{"compound": "aqueous-phase V–O bond scission by HF + H₃O⁺ in the V₂O₅ model cluster VO(OH)₂-OVO(OH)₂", "system": "route starting with metal binding of the new group, in 1 M pre-associated etchant with 3 extra explicit solvent waters", "method": "ωB97M-V/SMD//B3LYP-D4", "remark": "this method missed its lab check; includes the metal's uptake of water; the metal may hold too few waters; forms with a further bridge, which can be much lower, were left out", "electronic energy, with respect to the isolated reactants, of the intermediate with the bond unbroken and a new group other than H2O bound to the metal centre [kJ/mol]": -76.9}